First-principles data

With r2SCAN+rVV10, we obtain for a Pca2_1 Hf₀.₅Zr₀.₅O₂ (111) slab in vacuum (8 cation layers) (polar axis c, Hf and Zr in alternate planes, in-plane lattice relaxed, with areas as cut, bare) (remark: not checked against measurements) an effective coordination number in cation layer 1 (counted from the polarization's positive face) of 5.6, an effective coordination number in cation layer 2 (counted from the polarization's positive face) of 6.7, an effective coordination number in cation layer 3 (counted from the polarization's positive face) of 6.6, an effective coordination number in cation layer 4 (counted from the polarization's positive face) of 6.6, an effective coordination number in cation layer 5 (counted from the polarization's positive face) of 6.6 and an effective coordination number in cation layer 6 (counted from the polarization's positive face) of 6.6.
With transition-state theory on HSE06-D3(BJ)//r2SCAN+rVV10, we obtain for the reaction Zr(NMe2)4 → ZrC8H24N4(H)* (in which the surface's O-H bond parts, with what it took from the surface in brackets; Zr(NMe2)4 = tetrakis(dimethylamido)zirconium) on amorphous HfO2 with 6.7 OH per nm² (1.19 nm² cell, gas at 10 Pa) (remark: r2SCAN+rVV10 missed its lab check on sticking probabilities; from a constrained structure, not a true saddle; one patch of a glass that a learned potential made; with estimated vibrations) a log10 of the reverse rate constant in s⁻¹ (250 °C) of 7.1 and a log10 of the forward rate per site in s⁻¹, ignoring the reverse reaction (250 °C) of 4.1.
Calculations on the reaction In* + 3 HCl(g) + PEt3(g) → In vacancy holding 3 H + InCl3(PEt3)(g) at a top In atom (originally bonded to 5 O) on clean In₂O₃(111) surface of the bixbyite phase (1.78 nm^2 surface supercell) with RPBE//r2SCAN+rVV10 (remark: not checked against measurements; the last uptake includes an O atom's return to its site) yield an overall reaction energy per atom removed of -2.68 eV.
Calculations on monoclinic ZrO₂, space group P21/c, with La on 12.5% and Ta on 12.5% of cation sites (relaxed lattice parameters and positions (zero stress), one Zr₂₄La₄Ta₄O₆₄ SQS, no configurational averaging) with r2SCAN+rVV10 (remark: not checked against measurements; the polar phase is strongly distorted) yield an energy relative to the polar Pca21 phase of 14.0 meV per formula unit.
Calculations on an ordered monolayer of the phosphonic acid C8H19O3P (R-PO(OH)2 → RPO3H* + ½ H2, R = octyl) on bare (100) surface of TiN (coverage 3.2 molecules nm⁻², 2 per surface cell) with r2SCAN+rVV10 on rev-vdW-DF2 geometries (remark: this kind of calculation missed its lab check; such changes were mostly too negative) yield a change in work function on coating of 0.45 eV.
With rev-vdW-DF2, we obtain for isomerization of the cyclic adsorbate cyclo[CCH(O)CH₂CH₂CCHCH₂CH]* to ring-opened CCHCH₂CHCCH₂CH₂CHO* on Ru(0001) (remark: not checked against measurements) a reaction energy (each species adsorbed separately) of -0.59 eV.
With r2SCAN, we obtain for Ag₅Ba in #191 (remark: not checked against measurements) a ballistic conductance per area (across the (0001) plane) of 0.679 ×10¹⁵ S/m², a ballistic conductance per area (across the (10-10) plane) of 0.393 ×10¹⁵ S/m², a ballistic conductance per area (across the (11-20) plane) of 0.415 ×10¹⁵ S/m², a ballistic conductance per area (across the (10-11) plane) of 0.596 ×10¹⁵ S/m² and a ballistic conductance per area (mean over all planes) of 0.516 ×10¹⁵ S/m².
Calculations on Wᵢ in 4H-CSi in #186 (total spin moment of 1 μB in the +3 charge state and 0 μB in the +2 charge state) with HISS (remark: such barriers missed their lab check, and real ones can be far lower) yield a classical capture barrier from the configuration-coordinate curves (hole capture at charge +2) of 0.14 eV and a Marcus capture barrier (hole capture at charge +2) of 0.10 eV.